Within PET-OMat-S (machine-learned potential), HfVCSi (space group R3m) is found to have a lowest q = 0 optical phonon frequency ν_opt (minus sign if imaginary) of 151.3 cm-1.
Within AM05, zinc-blende Si0.5Ge0.5 is found to have a Hill-averaged shear modulus GH of 57.67 GPa, a Young's modulus E in the Hill approximation of 139.5 GPa, a C11 of 137.8 GPa, a C12 of 51.21 GPa and a C44 of 69.89 GPa.